{"formula": "ZrGeO4", "sg": "I41/a", "xc": "r2SCANh", "magnetic moment [μB per atom]": 0.00}